DFT results

Task: estimate the LDA result for the Mg_{Ga}^{×} defect (site 2 of 2) in Mg3Ga2GeO8 (No. 8) (28-atom cell).
Answer: net spin magnetic moment per cell 0.999 Bohr magnetons and largest local magnetic moment (spin contribution) 0.404 Bohr magnetons

Q: What does HSE06 give for the (111) facet of Mg6Ga2N (magnesium gallium nitride) (No. 225) (5.0 Å film) (remark: doubtful)?
A: The work function φ is 4.0 eV.

Q: What does HSE06 give for Br substituting for Se (site 3 of 4) in Li2ZnGeSe4 (Pc) (1 in 16)?
A: The theoretical largest gap near E_F is 1.175 eV, the theoretical energy gap between occupied and unoccupied states is 1.083 eV, the net spin magnetic moment per cell is 1 Bohr magnetons and the largest local magnetic moment (spin contribution) is 0.243 Bohr magnetons.
Experimentally, undoped Li2ZnGeSe4 (monoclinic, Pc) has a band gap of 2.5 eV (approximate value).

Task: estimate the HSE06 result for the Ti-Au-Cu compound TiAu2Cu (No. 123).
Answer: theoretical VBM–CBM gap 0.0 eV

Q: What does PET-OMat-S (machine-learned potential) give for the (100) facet of V-Ir compound V5Ir (No. 65) (8.5 Å film)?
A: The surface formation energy is 2.8 J/m2.

Task: estimate the HSE06 result for the (100) facet of BaRh2GaAs (barium rhodium gallium arsenide) (No. 107) (8.4 Å film).
Answer: density of states within about 0.2 eV of the Fermi energy 0.392 states/eV per atom

Task: estimate the PBEsol result for Ca2IrB (calcium iridium boride) (No. 160).
Answer: density of states within about 0.4 eV of the Fermi energy 0.618 states/eV per atom

Q: What does TM give for LaO (I-43m)?
A: The density of states within about 0.2 eV of the Fermi energy is 0.722 states/eV per atom.

Task: estimate the rMS-RPBEl result for Ga4N2AsSb (No. 115) (remark: doubtful).
Answer: density of states within about 0.4 eV of the Fermi energy 0.182 states/eV per atom

Task: estimate the r2SCAN result for KOsOCl4 (C2/m) (remark: doubtful).
Answer: net spin moment 0.1 Bohr magnetons per atom

Q: What does optB86b-vdW give for Cu4Ge (copper germanide) (No. 87)?
A: The density of states within about 0.4 eV of the Fermi energy is 0.274 states/eV per atom.

Task: estimate the HSE06 result for the Mo_{Ta} defect in A15 Ta3Au (1 in 24).
Answer: density of states within about 0.4 eV of the Fermi energy 0.860 states/eV per atom

Q: What does r2SCAN give for the (11-20) facet of SrIn2N2 (strontium indium nitride) (No. 194) (7.0 Å film)?
A: The VBM depth below vacuum is 3.3 eV.

Task: estimate the vdW-DF2 result for Au substituting for Pd (site 2 of 3) in Zr3Pd5 (P4/mmm) (1 in 20).
Answer: density of states within about 0.4 eV of the Fermi energy 0.645 states/eV per atom

Q: What does PBEsol give for U2RhC2 (uranium rhodium carbide) (No. 139)?
A: The length of lattice vector a is 3.419 Å and the unit-cell parameter c is 12.32 Å.
As measured, it has a = 3.464 Å (filled MoSi2 type).

Q: What does r2SCAN+rVV10 give for a neutral Br vacancy (4-fold site) in Rb2NaScBr6 (I4/m) (30-atom cell, from the pure elements) (remark: doubtful: it includes the strain energy of another functional's geometry)?
A: The formation enthalpy is 4.1 eV.

Task: estimate the r2SCAN result for La2ZrTiO7 (lanthanum zirconium titanium oxide) (No. 74).
Answer: length of lattice vector a 7.508 Å, unit-cell edge length b 7.514 Å and unit-cell parameter c 10.63 Å

Q: What does r2SCAN+SOC give for Ti2RhSi2 (titanium rhodium silicide) (No. 127)?
A: The density of states within about 0.4 eV of the Fermi energy is 0.501 states/eV per atom.

Task: estimate the AM05 result for the Mg_{Cu} defect in LiLa2CuO2S2 (No. 115) (1 in 4) (remark: doubtful: it includes the strain energy of another functional's geometry).
Answer: ΔE_sub 0.4 eV

Q: What does r2SCAN+D3(BJ)-ATM give for the Si_{i}^{×} defect in Mg2SiO4 (No. 122) (56-atom cell, from the pure elements)?
A: The formation enthalpy is 6.2 eV.

Task: estimate the r2SCAN result for the Fe-Pt-Ni compound FePt3Ni12 (No. 139).
Answer: length of lattice vector a 5.100 Å and unit-cell parameter c 14.36 Å

Task: estimate the MACE-MPA-0 (machine-learned potential) result for the Se_{P} defect in Ca2Cu4Si3P (No. 99) (1 in 4).
Answer: ΔE_sub -0.2 eV

Task: estimate the r2SCAN result for the (10-10) facet of Mn2ZnC (manganese zinc carbide) (No. 194) (9.7 Å film).
Answer: density of states within about 0.2 eV of the Fermi energy 0.417 states/eV per atom, spin polarization near the Fermi level -30.46 % and largest local magnetic moment (spin contribution) 3.412 Bohr magnetons

Q: What does PET-OMAD-S+D3(BJ) (machine-learned potential) give for the V_{S}^{×} defect (site 1 of 3) in Zn6S5Se (No. 21) (24-atom cell, from the pure elements)?
A: The formation enthalpy is 3.9 eV.

Task: estimate the r2SCAN result for the Zn_{As} defect (site 1 of 3) in Ba2AuCu3As4 (barium gold copper arsenide) (No. 21) (1 in 12).
Answer: length of lattice vector a 6.349 Å, unit-cell edge length b 6.332 Å, unit-cell parameter c 10.29 Å, ⟨d_NN⟩ (dopant site, 4-fold coordination) 2.597 Å and volumetric strain based on volume per atom -0.121 %

Task: estimate the mBEEF result for Sb substituting for S in WMoSSe3 (Pmm2) (1 in 8) (remark: doubtful: it includes the strain energy of another functional's geometry).
Answer: ΔE_sub 2.5 eV

Task: estimate the HISS result for the Pd-Au-Sn compound Pd4Au3Sn2 (No. 12).
Answer: theoretical VBM–CBM gap 0.0 eV

Q: What does r2SCAN give for the Ru_{Ti} defect in Pb2TiNbO6 (lead titanium niobium oxide) (No. 123) (1 in 4)?
A: The ΔE_sub is 5.2 eV.

Task: estimate the PBEsol result for the Sr-Co-Ni compound SrCoNi2 (No. 166).
Answer: density of states within about 0.2 eV of the Fermi energy 1.014 states/eV per atom, average Fermi velocity 2.529 10⁵ m/s, spin polarization near the Fermi level -46.42 % and largest local magnetic moment (spin contribution) 1.548 Bohr magnetons

Task: estimate the BEEF-vdW result for the (010) surface of Ca2CdSb2 (Cmc21) (8.6 Å film).
Answer: theoretical minimum direct band gap 0.530 eV

Task: estimate the r2SCAN+D3(BJ) result for the Sn_{Sb} defect (next to 4 In) in In3Ga3As4Sb2 (No. 25) (1 in 4) (remark: doubtful).
Answer: ΔE_sub 0.7 eV

Q: What does r2SCAN+D4 give for the (010) facet of ordered In0.2Ga0.6Al0.2P (No. 8) (3.9 Å film)?
A: The surface formation energy is 0.8 J/m2.